First-principles data

DFT-HSE06 gives Mg2NiWO6 (P21/c) a theoretical minimum vertical gap between the valence and conduction bands of 4.03 eV and a theoretical electronic band gap Eg with SOC included of 3.87 eV.
DFT-r2SCAN predicts that La3Cu4Si4 (Immm) has a distance between the nearest copper and silicon atoms of 2.37 Å and a distance between the nearest lanthanum and copper atoms of 3.12 Å.
DFT-r2SCAN gives Mg7In2Al2 (C2/m) a formation energy per atom of 0.02 eV per atom.
r2SCAN+U gives NiFeO(PO4) (Pnma) a Pugh ratio (K/G) of 2.45, a longitudinal speed of sound of 7.39 km s⁻¹, a shear sound velocity of 3.80 km s⁻¹, a mean sound speed of 4.26 km s⁻¹, a Debye temp. of 573 K and a κ_min of 1.7 W/m-K.
r2SCAN+rVV10 gives Hg2SnF6 (P-1) a splitting of the top two valence bands of 1.81 eV.
r2SCAN+rVV10 gives Cs2TeI (Cmcm) a DOS at EF with SOC of 0.08 per eV per atom.
DFT-r2SCAN gives La2ScCrSe6 (P21/c) a cell volume per atom of 24.7 Å³/atom.
DFT-r2SCAN predicts that LaRh5SnP2 (P4/mmm) has a La-5d N(EF) per eV per La atom of 0.33, a La-4f N(EF) per eV per La atom of 0.071, a Rh-4d N(EF) per eV per Rh atom of 0.35, a Sn-5s N(EF) per eV per Sn atom of 0.11, a Sn-5p N(EF) per eV per Sn atom of 0.14 and a P-3p N(EF) per eV per P atom of 0.31.
r2SCAN+rVV10 gives Na3Sr3AlP4 (P63mc) an electric field gradient Vzz at Na of 1.20 ×10²¹ V/m², a Na-site field-gradient asymmetry parameter of 0.76, a Na quadrupolar coupling constant CQ (absolute value) of 3.01 MHz, a highest nuclear quadrupole resonance frequency of sodium of 1.65 MHz, an electric field gradient Vzz at Sr of -3.66 ×10²¹ V/m² and a Sr-site field-gradient asymmetry parameter of 0.72.
r2SCAN+U predicts that Ba3Mn2O6 (I4/mmm) has a bulk elastic modulus of 104 GPa.
DFT-r2SCAN gives Ba2Au5In3 (P-4m2) an Im ε_inter at ħω = 0.5 eV of 35, an Im ε_inter at ħω = 0.75 eV of 37, an Im ε_inter at ħω = 1 eV of 39, an Im ε_inter at ħω = 1.25 eV of 29, an Im ε_inter at ħω = 1.5 eV of 25 and an Im ε_inter at ħω = 2 eV of 15.
DFT-r2SCAN predicts that BaZr2As2O (P4/mmm) has an average net Bader charge per Ba atom of 1.40 e, an average net Bader charge per Zr atom of 1.67 e, an average net Bader charge per As atom of -1.65 e and an average net Bader charge per O atom of -1.44 e.